Compound  Space group  Case  Theory  Remark  Formation energy [eV per atom]
Sb2 Sn1 Te4  R-3m  2D sheet, 1 monolayer  rev-vdW-DF2  -  -0.1
Be4CuZn  F-43m  -  GGA-PBEsol  -  -0.1
lithium gallium disulfide  R3m  -  r²SCAN  doubtful: it includes the strain energy of another functional's geometry  -1.0
BiSbS3  C2/m  -  DFT-LDA  -  -0.4